First-principles data

formula, space group, case, functional, calculated band gap [eV], experiment
Zn2SSe, "P-4m2, #115", external pressure of 4.5 GPa, HSE06, 2.95, -
Cd2PtAg, "Pmmm, #47", constrained to the Mg2PtAg lattice, HISS, 0.00, -
SnHfSSe3, Cm, -, HISS, 1.26, -
TiRu2RhAl2, "Cmmm, #65", -, r2SCAN+rVV10, 0.00, -
Na2LiZr3Rh3Sn3, "Imm2, #44", -, r2SCAN, 1.35, -
hexagonal YPdAl, P-62m, -, TM, 0.00, -
Pb3Ge2Sn, P3m1, -, HSE12, 0.00, -
Zn2Al2Se3Te2, "P-3m1, #164", -, DD-r2SCANH, 1.70, -
Cd2Zn3Te5, I-4m2, -, r2SCAN+D3(BJ), 1.49, "Cd0.4Zn0.6Te (alloy, zinc blende, F-43m): optical gap 1.7 eV (film, direct; thermally evaporated, annealed at 400 C in Ar, UV-VIS-NIR spectroscopy)"
Mg2STe, R3m, "+4.5% biaxial strain in the (0001) plane, other dimensions held", HSE06, 2.32, -
CdZn3Se2STe, "Cm, #8", -, r2SCAN, 1.33, -
RbTaO3, Cmmm, on the lattice of KTaO3, B3LYP, 4.02, -
In2TeSe, "P-6m2, #187", -, rVV10, 0.00, -
ZrZnInAl, "Pmmm, #47", -, PBEsol, 0.00, -
CuGaC4P4, "P-43m, #215", -, DD-r2SCANH, 5.15, -
BiSAt, P21/m, +1.5% uniaxial strain along [100], PBEsol, 1.28, -
K2Li2TiS4, "C222, #21", -, HSE06, 3.44, -
MgMoTeO6, "P312, #149", -, HSEsol, 1.92, -
R-Nb2O5, -, -, GLLB-SC, 4.58, Nb2O5 (phase not stated): band gap 3.4 eV (approximate)
AsCl2Br, P1, at 8 GPa, r2SCAN+D3(BJ), 1.59, -
AlInGa2As3Sb, "Amm2, #38", -, HSE06, 0.33, -
NaBi2TaO6, R3, -, HSE06, 4.29, -
GeSb2S4, R-3m, -1% biaxial strain in the (0001) plane, SCAN, 0.62, -
CaCu2SiAs, "I4mm, #107", constrained to the CaPd2SiAs lattice, HSE06, 0.00, -